Simulation summary

When the reaction O-H* + Hf(MeCp)2Me2 → O-Hf(MeCp)2Me* + CH4 (Hf(MeCp)2Me2 = dimethylbis(methylcyclopentadienyl)hafnium) at a full inhibitor layer of bis(dimethylamino)dimethylsilane (bound by SiMe2(NMe2)2 + H* → SiC4H12N* + C2H7N; 2.1 per nm²) on amorphous SiO2 film surface with an areal OH density of 4.1/nm² (in-plane cell area 1.45 nm², pressure of the gas 10 Pa) is calculated with transition-state theory on optB88-vdW//r2SCAN+rVV10 (remark: not checked against measurements; one patch of a glass that a learned potential made; the slab has a lower form; with estimated vibrations), the Arrhenius activation energy of the reaction from the adsorbed state at 250 °C is 1.67 eV, the common logarithm of the forward reaction rate coefficient (per second, from the adsorbed state) at 250 °C is -4.7, the log10 of the backward rate constant (s⁻¹) at 250 °C is -6.3 and the log10 of the reaction probability per impingement at T = 250 °C is -12.4.